crystal	system	functional	remark	¹⁷O quadrupole coupling constant (C_Q) [MHz]
amorphous InGaZnO4	O atom (bonded to 1 In, 1 Ga and 1 Zn; 3.27 Å from the defect) at an O vacancy (charge +2; the missing O was bonded to 2 In and 1 Ga; nearest metals In at 2.3 Å, Ga at 2.9 Å, In at 3.0 Å, Ga at 3.7 Å and Ga at 3.8 Å)	HSE06 on r2SCAN geometries	such values missed their lab check; a learned potential made the glass	5.01